First-principles data

- pristine Ta-terminated θ-TaN (0001) surface, ordered monolayer of the thiol C4H10S (R-SH → RS* + ½ H2, R = butyl), 3.84 molecules per nm², 2 per cell: rev-vdW-DF2 (remark: not checked against measurements) bare-substrate work function 5.26 eV
- clean Pt(111) single-crystal surface, ordered monolayer of the alcohol C12H26O (R-OH → RO* + ½ H2, R = dodecyl), 4.28 molecules per nm², 2 per cell: optB88-vdW on rev-vdW-DF2 geometries (remark: not checked against measurements; noisy by about 0.05 eV) bare-substrate work function 6.00 eV
- pristine RuO₂(110), ordered monolayer of the sulfonic acid C6H6O3S (R-SO3H → RSO3* + H*, R = phenyl, H* on a surface anion), 3.4 molecules per nm², 2 per cell: r²SCAN+rVV10 on rev-vdW-DF2 geometries (remark: not checked against measurements; r2SCAN+rVV10's magnetism here may be an artefact) bare-substrate work function 5.61 eV
- clean Ta(110) single-crystal surface, ordered monolayer of the carboxylic acid C13H23F3O2 (R-COOH → RCOO* + ½ H2, R = 12,12,12-trifluorododecyl), 3.72 molecules per nm², 2 per cell: BEEF-vdW on rev-vdW-DF2 geometries (remark: not checked against measurements) bare-substrate work function 5.01 eV
- bare Nb(110), ordered monolayer of the carboxylic acid C5H10O2 (R-COOH → RCOO* + ½ H2, R = butyl), 5.21 molecules per nm², 2 per cell: BEEF-vdW on rev-vdW-DF2 geometries (remark: not checked against measurements) bare-substrate work function 4.68 eV
- clean Au(111) single-crystal surface, ordered monolayer of the alkyne C14H26 (R-C≡CH → RCC* + ½ H2, R = dodecyl), 3.92 molecules per nm², 2 per cell: optB88-vdW on rev-vdW-DF2 geometries (remark: not checked against measurements; noisy by about 0.05 eV; without the herringbone reconstruction) bare-substrate work function 5.51 eV
- clean Co(0001) single-crystal surface, ordered monolayer of the amine C10H6F17N (R-NH2 → RNH2*, R = 1H,1H,2H,2H-perfluorodecyl), 3.17 molecules per nm², 1 per cell: optB88-vdW on rev-vdW-DF2 geometries (remark: not checked against measurements; noisy by about 0.05 eV) bare-substrate work function 5.24 eV
- clean Ir(111) single-crystal surface, ordered monolayer of the phosphonic acid C6H7O3P (R-PO(OH)2 → RPO3H* + ½ H2, R = phenyl), 5.24 molecules per nm², 2 per cell: BEEF-vdW on rev-vdW-DF2 geometries (remark: not checked against measurements) bare-substrate work function 5.71 eV